| compound | space group | functional | result |
|---|---|---|---|
| In$_{25}$Se$_{24}$ | C2/m | r2SCAN+rVV10 | formation enthalpy -0.61 eV/atom |
| YCu6Au6 | Immm | r2SCAN | density ρ 13.53 g/cm3; ΔE vs. competing phases -3 meV atom⁻¹; E$_{coh}$ per atom 3.95 eV/atom; DOS(E$_F$) 0.33 per eV per atom |
| Rh$_3$MgB | Pm$\bar{3}$m | r2SCAN+rVV10 | formation enthalpy -0.39 eV/atom |
| cubic double perovskite MoCaBa$_2$O$_6$ | - | HSE06 | calculated min. direct gap 3.51 eV; calculated E$_g$ (with SOC) 3.45 eV |